crystal  case  functional  result
diamond (carbon)  Hf at a substitutional site, charge -1, spin 1/2, about D2d symmetry, nucleus: C with 3 C at 1.49 Å and 1 Hf at 1.92 Å, 1.92 Å from the atom with the most spin, mean of 4 alike  r²SCAN on HSE06 geometries  net spin within the atom's Voronoi cell 0.022 electrons
bare GaAs(110)  etch step CH2F2(g) → CH2F (on 1 As) + F (on 1 Ga) (CH2F2 breaking its C-F bond), 1.35 nm² cell  r²SCAN+rVV10  change in outward dipole moment per cell from the initial surface to the transition state -0.04 e Å; change in the slab's outward dipole per simulation cell from the unreacted surface to the products before desorption -0.25 e Å